DFT results

formula  theory  κL along a at 300 K (HSE06, BTE) [W m⁻¹ K⁻¹]  κL along b at 300 K (BTE, HSE06) [W m⁻¹ K⁻¹]  c-axis lattice thermal conductivity at 300 K from the Boltzmann transport equation with HSE06 [W m⁻¹ K⁻¹]  phonon mean free path at which the normalized cumulative κL reaches 0.5 (BTE with HSE06, T = 300 K) [nm]  Tr(κL)/3 of the isotope-pure crystal at 300 K from the phonon Boltzmann equation with HSE06 [W m⁻¹ K⁻¹]  4ph share of the total scattering rate of heat-carrying phonons at 300 K (HSE06 phonon BTE) [%]  measured
CdSnP2 chalcopyrite  HSE  19.39  19.39  20.40  394.3  20.64  14.2  thermal conductivity = 14 W/(m K) (chalcopyrite, 300 K)